First-principles data

## amorphous HfO2 with 6.7 OH per nm², reaction [C2H5O]* + MoO2Cl2 → Cl* + [C2H5O]MoO2Cl at a full inhibitor layer of ethanol (bound by EtOH + OH* → C2H5O* + H2O; 5.9 per nm²), 1.19 nm² cell
HSE06-D3(BJ)//r2SCAN+rVV10 results
remark: not checked against measurements; from a constrained structure, not a true saddle; one patch of a glass that a learned potential made; the constraint may raise the top
transition-state energy relative to the separated reactants: -0.37 eV
transition-state energy relative to the adsorbed state: 0.36 eV

## a-Si2N2O, reaction Si-N + H2 → Si-H + H-N of one molecule with one Si-N bond, cleavage of one typical 1.75 Å bond between the attacked Si (bonded to 1 O, 3 N) and N (bonded to 3 Si, at 119° and 132° to the cleaved bond)
PBE0-D3(BJ) on r2SCAN+rVV10 geometries results
remark: barely checked against measurements; a learned potential made the glass; other bonds change too; probably about 0.2 eV too low, to judge by coupled cluster on molecules; the highest of 2 saddles
transition state energy ETS (referenced to the free gas and pristine glass): 2.73 eV
barrier to reaction from the molecule's energetically most favourable state beside the bond: 2.37 eV

## Al2O3 (amorphous, bare surface), reaction O-[C4H12NSi]* + HfCl4 → O-HfCl3* + [C4H12NSi]Cl* at a full inhibitor layer of (dimethylamino)trimethylsilane (bound by SiMe3(NMe2) → SiC4H12N* + CH3*; 0.9 per nm²), lateral cell area: 1.11 nm²
r2SCAN+rVV10 results
remark: not checked against measurements; from a constrained structure, not a true saddle; one patch of a glass that a learned potential made
transition-state energy relative to the separated reactants: 0.00 eV
transition-state energy relative to the adsorbed state: 2.43 eV

## amorphous Si3N4 surface with 4.3 NH2 nm⁻² and 4.3 NH nm⁻², reaction RuCpEt(CO)2 → Ru(C5H5)Et(CO)* + CO (RuCpEt(CO)2 = dicarbonyl(cyclopentadienyl)(ethyl)ruthenium) at a full inhibitor layer of acetylacetone (enol) (bound by Hacac + NH2* → C5H7O2* + NH3; 3.4 per nm²), lateral cell area: 1.16 nm²
optB88-vdW//r2SCAN+rVV10 results
remark: not checked against measurements; a structure isn't fully relaxed; from a constrained structure, not a true saddle; its edge-sharing tetrahedra may be unusually reactive; one patch of a glass that a learned potential made; the slab has a lower form
transition-state energy relative to the separated reactants: 6.72 eV
transition-state energy relative to the adsorbed state: 7.55 eV
ΔETS = ETS(with inhibitor) − ETS(without inhibitor), best site on each surface: 5.55 eV

## methylated amorphous SiO2 (a model of SiOCH), with 2.8 Si-CH3 and 1.4 OH per nm², reaction O-H* + Ru(EtCp)2 → O-Ru(EtCp)* + EtCpH (Ru(EtCp)2 = bis(ethylcyclopentadienyl)ruthenium) at a full inhibitor layer of acetic acid (bound by AcOH + OH* → C2H3O2* + H2O; 0.7 per nm²), 1.45 nm² cell
HSE06-D3(BJ)//r2SCAN+rVV10 results
remark: not checked against measurements; one patch of a glass that a learned potential made; the slab may have a lower form
transition-state energy relative to the separated reactants: 1.83 eV
transition-state energy relative to the adsorbed state: 2.63 eV
ΔETS = ETS(with inhibitor) − ETS(without inhibitor), best site on each surface: 0.59 eV
reaction energy from the separated reactants to the adsorbed products: 1.12 eV
ΔE_rxn (separated reactants → separated products): 2.48 eV

## clean (110) surface of tungsten, reaction [C8H20NSi]* + HfCp(NMe2)3 → NMe2* + [C8H20NSi]Hf(C5H5)(NMe2)2* (HfCp(NMe2)3 = (cyclopentadienyl)tris(dimethylamido)hafnium) at a full inhibitor layer of butyl(dimethylamino)dimethylsilane (bound by SiMe2(nBu)(NMe2) → SiC8H20N* + ½ H2; 2.0 per nm²), lateral cell area: 1.48 nm²
optB88-vdW//r2SCAN+rVV10 results
remark: not checked against measurements; a structure isn't fully relaxed; from a constrained structure, not a true saddle
transition-state energy relative to the separated reactants: 3.70 eV
transition-state energy relative to the adsorbed state: 4.92 eV

## pristine TiN(100), reaction Ru(EtCp)2 → C14H17Ru* + H* (by C-H scission, on the surface's metal atoms; Ru(EtCp)2 = bis(ethylcyclopentadienyl)ruthenium) at a full inhibitor layer of aniline (bound by aniline → C6H6N* + ½ H2; 4.5 per nm²), lateral cell area: 1.78 nm²
r2SCAN+rVV10 results
remark: not checked against measurements; from a constrained structure, not a true saddle
transition-state energy relative to the separated reactants: 2.44 eV
transition-state energy relative to the adsorbed state: 3.03 eV
ΔETS = ETS(with inhibitor) − ETS(without inhibitor), best site on each surface: 2.11 eV

## a-Ta2O5 with an OH site density of 4.7 sites/nm², reaction [C4H9S]* + Ru(EtCp)2 → EtCp* + [C4H9S]Ru(EtCp) (Ru(EtCp)2 = bis(ethylcyclopentadienyl)ruthenium) at a full inhibitor layer of butanethiol (bound by BuSH + OH* → C4H9S* + H2O; 3.1 per nm²), less one molecule per cell,, lateral cell area: 1.27 nm²
optB88-vdW//r2SCAN+rVV10 results
remark: not checked against measurements; from a constrained structure, not a true saddle; one patch of a glass that a learned potential made; the products lie above the transition state; the slab has a lower form
transition-state energy relative to the separated reactants: 0.61 eV

## Si30B8O72 glass (a borosilicate with cation ratio B:Si = 4:15), reaction Si-O + HF → Si-F + H-O of one molecule with one Si-O bond, for one representative 1.61 Å Si–O bond, attacked Si coordinated by 4 O, leaving O by 2 Si, Si–O–Si angle 148°
r2SCAN on r2SCAN+rVV10 geometries results
remark: barely checked against measurements; the glass is a bond-switching model; probably about 0.2 eV too low, to judge by coupled cluster on molecules
transition state energy ETS (referenced to the free gas and pristine glass): 1.09 eV
barrier to reaction from the molecule's energetically most favourable state beside the bond: 1.41 eV

## clean (110) surface of molybdenum, reaction MoO2(acac)2 → C10H13MoO6* + H* (by C-H scission; MoO2(acac)2 = bis(acetylacetonato)dioxomolybdenum) at a full inhibitor layer of aniline (bound by aniline → C6H6N* + ½ H2; 2.6 per nm²), less one molecule per cell,, lateral cell area: 1.54 nm²
r2SCAN+rVV10 results
remark: not checked against measurements
transition-state energy relative to the separated reactants: -4.42 eV
transition-state energy relative to the adsorbed state: 1.02 eV
ΔETS = ETS(with inhibitor) − ETS(without inhibitor), best site on each surface: 2.11 eV
reaction energy from the separated reactants to the adsorbed products: -5.39 eV

## clean (0001) surface of ruthenium, reaction HfI4 → HfI3* + I* at a full inhibitor layer of butanal (bound by butanal → C4H7O* + ½ H2; 3.8 per nm²), less one molecule per cell,, lateral cell area: 1.57 nm²
rev-vdW-DF2//r2SCAN+rVV10 results
remark: not checked against measurements; from a constrained structure, not a true saddle; the inhibitors move aside, over an unknown barrier
transition-state energy relative to the separated reactants: -3.55 eV
ΔETS = ETS(with inhibitor) − ETS(without inhibitor), best site on each surface: 1.39 eV

## clean (111) surface of copper, reaction HfCp(NMe2)3 → C11H22HfN3* + H* (by C-H scission; HfCp(NMe2)3 = (cyclopentadienyl)tris(dimethylamido)hafnium) at a full inhibitor layer of 1-octanethiol (bound by OctSH → C8H17S* + ½ H2; 6.1 per nm²), lateral cell area: 1.48 nm²
r2SCAN+rVV10 results
remark: not checked against measurements; a structure isn't fully relaxed; a surface atom is drawn up, over an unknown barrier; from a constrained structure, not a true saddle; its electronic state is in doubt
transition-state energy relative to the separated reactants: 4.71 eV
transition-state energy relative to the adsorbed state: 5.18 eV
ΔETS = ETS(with inhibitor) − ETS(without inhibitor), best site on each surface: 5.35 eV